Computed values

r²SCAN with independent particles and HSE06's gap predicts that TlLaMo2O8 in I-4 has an Abbe's number of 16.6, a difference in optical absorption threshold between polarizations of 0.20 eV, a high-frequency dielectric constant ε∞ in the independent-particle approximation of 4.78, a theoretical maximum solar cell efficiency for a film 500 nm thick of 2.4 % and an optical absorption coefficient α at 589 nm of 0.00 per μm.

r²SCAN with independent particles and HSE06's gap predicts that LaBiTc₂O₁₀ in P1 has an Abbe's number of 14.2, a difference in optical absorption threshold between polarizations of 0.10 eV, a high-frequency dielectric constant ε∞ in the independent-particle approximation of 4.85, a theoretical maximum solar cell efficiency for a film 500 nm thick of 2.6 % and an optical absorption coefficient α at 589 nm of 0.00 per μm.

r²SCAN with independent particles and HSE06's gap predicts that Ga2Ti6O13 in C2/m has an Abbe's number of 13.6, a difference in optical absorption threshold between polarizations of 0.51 eV, a high-frequency dielectric constant ε∞ in the independent-particle approximation of 5.40, a theoretical maximum solar cell efficiency for a film 500 nm thick of 5.3 % and an optical absorption coefficient α at 589 nm of 0.00 per μm.

r²SCAN with independent particles and HSE06's gap predicts that Be₂Si₅H₁₀ in P-1 has an Abbe's number of 11.2, a difference in optical absorption threshold between polarizations of 1.47 eV, a high-frequency dielectric constant ε∞ in the independent-particle approximation of 3.58, a theoretical maximum solar cell efficiency for a film 500 nm thick of 1.0 % and an optical absorption coefficient α at 589 nm of 0.00 per μm.

r²SCAN with independent particles and HSE06's gap gives AgScHfO₄ in Pnma an Abbe's number of 34.3.

r²SCAN with independent particles and HSE06's gap gives fergusonite LaNbO4 in C2/c an Abbe's number of 35.5, a difference in optical absorption threshold between polarizations of 0.29 eV, a high-frequency dielectric constant ε∞ in the independent-particle approximation of 4.32, a theoretical maximum solar cell efficiency for a film 500 nm thick of 0.0 % and an optical absorption coefficient α at 589 nm of 0.00 per μm.

r²SCAN+rVV10 with independent particles and HSE06's gap gives Ga5As5H5IBr4 in Pmn21 an Abbe's number of 9.8, a difference in optical absorption threshold between polarizations of 0.83 eV, a high-frequency dielectric constant ε∞ in the independent-particle approximation of 5.28, a theoretical maximum solar cell efficiency for a film 500 nm thick of 6.3 % and an optical absorption coefficient α at 589 nm of 0.00 per μm.

r²SCAN with independent particles and HSE06's gap predicts that La₂Ti₂SiO₉ in C2/m has an Abbe's number of 29.5, a difference in optical absorption threshold between polarizations of 0.17 eV, a high-frequency dielectric constant ε∞ in the independent-particle approximation of 4.23, a theoretical maximum solar cell efficiency for a film 500 nm thick of 0.0 % and an optical absorption coefficient α at 589 nm of 0.00 per μm.

r²SCAN with independent particles and G0W0's gap gives Sn₆SiO₈ in F-43m an Abbe's number of 15.1, a difference in optical absorption threshold between polarizations of 0.00 eV, a high-frequency dielectric constant ε∞ in the independent-particle approximation of 4.61, a theoretical maximum solar cell efficiency for a film 500 nm thick of 1.7 % and an optical absorption coefficient α at 589 nm of 0.00 per μm.

r²SCAN+rVV10 with independent particles and HSE06's gap gives KPrS₂ in R-3m an Abbe's number of 13.7, a difference in optical absorption threshold between polarizations of 0.03 eV, a high-frequency dielectric constant ε∞ in the independent-particle approximation of 4.70, a theoretical maximum solar cell efficiency for a film 500 nm thick of 0.7 % and an optical absorption coefficient α at 589 nm of 0.00 per μm.

r²SCAN with independent particles and G0W0's gap predicts that DyHfN₂I in P3m1 has an Abbe's number of 20.7, a difference in optical absorption threshold between polarizations of 0.08 eV, a high-frequency dielectric constant ε∞ in the independent-particle approximation of 5.94, a theoretical maximum solar cell efficiency for a film 500 nm thick of 0.9 % and an optical absorption coefficient α at 589 nm of 0.00 per μm.

r²SCAN with independent particles and HSE06's gap predicts that La₅GaTi₄O₁₇ in Pnnm has an Abbe's number of 29.1, a difference in optical absorption threshold between polarizations of 0.44 eV, a high-frequency dielectric constant ε∞ in the independent-particle approximation of 4.70, a theoretical maximum solar cell efficiency for a film 500 nm thick of 0.0 % and an optical absorption coefficient α at 589 nm of 0.00 per μm.